With PBEsol+D3(BJ), we obtain for Rb2SeCl4IBr in I4mm (+1.2% biaxial strain in the (110) plane) an energy difference ΔE with respect to the unstrained lattice of 0.385 meV per atom and an average in-plane normal stress (+ tensile, − compressive) of 0.357 GPa.
With PBEsol, we obtain for inverse perovskite InTi3N (under biaxial strain of -2% in the (001) plane) (remark: doubtful) an energy difference ΔE with respect to the unstrained lattice of 3.249 meV per atom.
With CHGNet 0.3.0 (machine-learned potential), we obtain for Lu2AsBi in R-3m, no. 166 (under biaxial strain of +1.2% in the (0001) plane) an energy difference ΔE with respect to the unstrained lattice of 0.823 meV per atom and an average in-plane normal stress (+ tensile, − compressive) of 0.365 GPa.
With r2SCAN+D3(BJ), we obtain for 3R-WS2 in R3m (+3.6% shear strain between [11-20] and [1-100]) an energy difference ΔE with respect to the unstrained lattice of 7.190 meV per atom and a shear stress σs of 3.558 GPa.
Calculations on hexagonal Al4SiC4 (uniaxially strained by +2.25% along [11-20]) with r²SCAN yield an energy difference ΔE with respect to the unstrained lattice of 5.744 meV per atom and a stress along the uniaxial loading direction (positive for tension) of 7.194 GPa.
Calculations on tetraarsenic triselenide (As4Se3) in R-3m, no. 166 (uniaxially strained by +0.75% along [1-100]) with rev-vdW-DF2 yield an energy difference ΔE with respect to the unstrained lattice of 0.259 meV per atom and a stress along the uniaxial loading direction (positive for tension) of 0.537 GPa.
Calculations on AgAl4 in R-3m (-2% uniaxial strain along [11-20]) with EAM (force field) yield an energy difference ΔE with respect to the unstrained lattice of 1.931 meV per atom and a stress along the uniaxial loading direction (positive for tension) of -1.942 GPa.
Calculations on Ca2RuIrGaSi in Pmm2 (+6.75% shear strain between [010] and [100]) with PET-MAD-S 1.6 (machine-learned potential) yield an energy difference ΔE with respect to the unstrained lattice of 21.63 meV per atom and a shear stress σs of 4.966 GPa.
With CHGNet 0.3.0+D3(BJ) (machine-learned potential), we obtain for CdMgS2 in P3m1, no. 156 ([1-100] axis strained by -3%, remaining dimensions unchanged) an energy difference ΔE with respect to the unstrained lattice of 5.001 meV per atom and a stress along the uniaxial loading direction (positive for tension) of -2.138 GPa.
Calculations on Ga3P2As in P3m1, no. 156 (+3% (0001) biaxial strain, out-of-plane dimension fixed) with MACE-MPA-0+D3(BJ) (machine-learned potential) yield an energy difference ΔE with respect to the unstrained lattice of 22.29 meV per atom and an average in-plane normal stress (+ tensile, − compressive) of 5.282 GPa.
With TM, we obtain for AlScN2 in C2/m, no. 12 (uniaxially strained by +2% along [100]) an energy difference ΔE with respect to the unstrained lattice of 5.230 meV per atom and a stress along the uniaxial loading direction (positive for tension) of 8.860 GPa.
Calculations on Sn4SiGe3 in Cm, no. 8 ([001] axis strained by +1%, remaining dimensions unchanged) with GFN1-xTB (tight binding) yield an energy difference ΔE with respect to the unstrained lattice of 0.852 meV per atom and a stress along the uniaxial loading direction (positive for tension) of 0.964 GPa.
With SevenNet-0 (machine-learned potential), we obtain for Cu4MgP2 in P42/mnm, no. 136 (under biaxial strain of -0.8% in the (001) plane) an energy difference ΔE with respect to the unstrained lattice of 0.680 meV per atom and an average in-plane normal stress (+ tensile, − compressive) of -1.028 GPa.
With Hartree-Fock, we obtain for In6PSb5 in C222 (+6.75% shear strain between [100] and [010]) an energy difference ΔE with respect to the unstrained lattice of 21.72 meV per atom and a shear stress σs of 2.922 GPa.
Calculations on β-lead dioxide in P42/mnm, no. 136 (uniaxially strained by -1.5% along [100]) with r²SCAN yield an energy difference ΔE with respect to the unstrained lattice of 0.592 meV per atom and a stress along the uniaxial loading direction (positive for tension) of -0.913 GPa.
Calculations on rock-salt TiC in Fm-3m (+1% uniaxial strain along [110]) with PET-OMat-S (machine-learned potential) yield an energy difference ΔE with respect to the unstrained lattice of 1.177 meV per atom and a stress along the uniaxial loading direction (positive for tension) of 3.699 GPa.